First-principles data

Task: estimate the HSE06 on r2SCAN geometries result for the coherent twin boundary on (111) in CdSe (space group F-43m) (a rotation twin, repeated every 36 Å) (remark: not checked against measurements; a shift away from the gap comes only from the repetition).
Answer: calculated band gap narrowing -0.006 eV, valence band edge relative to the perfect crystal's 0.000 eV and conduction band edge relative to the perfect crystal's 0.006 eV